DFT results

Q: What does HSEsol give for Si incorporated on the O sublattice (SiO) in scheelite-type BaMoO4 (site fraction 1/16)?
A: The theoretical widest gap near the Fermi level is 2.501 eV and the theoretical gap between filled and empty levels is 1.777 eV.
As measured, undoped BaMoO4 (scheelite, I41/a) has an optical gap of 4.47 eV (powder, ball-milled 30 min at 850 rpm, crystallite size 27 nm, UV-Vis absorption).

Q: What does HSE12 give for the neutral Hf vacancy (VHf) (site 2 of 4) in a sheet of Hf4S7Se (36 atoms per supercell) (remark: doubtful)?
A: The ionization energy is 7.0 eV.

Task: estimate the r2SCAN result for Sn incorporated on the Si sublattice (SnSi) (9-fold site) in rhombohedral ScRh3Si7 (space group R-3c, No. 167) (site fraction 1/28).
Answer: density of states within about 0.4 eV of the Fermi level 0.190 states/eV per atom

Task: estimate the r2SCAN result for the neutral Ti vacancy (VTi) (14-fold site) in orthorhombic Ti3InO (space group Cmcm, No. 63) (30-atom supercell, elemental reference states).
Answer: formation energy 1.8 eV

Task: estimate the r2SCAN result for Cl incorporated on the Se sublattice (ClSe) (next to 4 Ca and 2 Y) in tetragonal Ca4YSe5 (space group I4/m, No. 87) (site fraction 1/15).
Answer: lattice constant a 9.279 Å, lattice constant c 5.878 Å, mean distance from the doped site to its 6 nearest neighbours 3.029 Å and change in volume per atom -0.460 %

Q: What does PBEsol+DMFT give for layered perovskite Sr2RuO4 (space group I4/mmm, No. 139)?
A: The largest lasting moment of a d shell in the paramagnet is 0.836 μB and the largest instantaneous moment of a d shell is 1.733 μB.

Q: What does r2SCAN+SOC give for Pt substituting for Pd (next to 6 Ag, 4 Pd and 2 Sn) in Pd3Ag2Sn (space group C2/m) (1 in 18)?
A: The density of states within about 0.4 eV of the Fermi level is 0.285 states/eV per atom.

Q: What does r2SCAN give for Br substituting for Se in W3VS7Se (space group P3m1) (1 in 4)?
A: The density of states within about 0.4 eV of the Fermi level is 0.167 states/eV per atom, the spin polarisation near the Fermi level is -38.89 %, the net spin moment of the cell is 3.219 μB and the largest spin moment on one atom is 0.787 μB.

Task: estimate the HSE06 result for Pb incorporated on the P sublattice (PbP) (site 1 of 2) in hexagonal CaP (space group P-62m, No. 189) (site fraction 1/18) (remark: doubtful: it includes the strain energy of another functional's geometry).
Answer: substitution energy 2.8 eV

Q: What does PBEsol give for tetragonal Fe6Co3PtNi2 (space group P4/mmm, No. 123)?
A: The elastic constant C13 is 201.8 GPa, the elastic constant C33 is 268.2 GPa, the elastic constant C44 is 121.3 GPa, the largest spin moment on one atom is 2.767 μB and the Poisson's ratio (Hill average) is 0.341.

Task: estimate the HSE06 result for orthorhombic K2TlCl3(001) surface (space group Immm, No. 71) (slab thickness = 6.7 Å).
Answer: ionization energy 5.5 eV

Q: What does PBEsol give for TiSiSb (space group P4/nmm) (remark: without LO-TO splitting)?
A: The highest zone-center phonon is 331 cm⁻¹.